Computed values

Compound, Space group, Case, Method, Result
Co₂Pb₅, "R-3m, no. 166", -, WC, average volume per atom 23.8 A^3/atom
barium iron niobate (Ba₂FeNbO₆), "P4/mmm, no. 123", "P4/mmm configuration, 33% heteroatomic pairs", PET-OMat-S (machine-learned potential), energy relative to the Fm-3m ordering 30.34 meV atom⁻¹